Simulation summary

Compound	System	Functional	Strain energy [meV atom⁻¹]	Average of the two in-plane principal stresses (tension taken as positive) [GPa]
anticotunnite lithium sulphide	-1% biaxial strain in the (100) plane	GGA-PBEsol	0.952	-1.108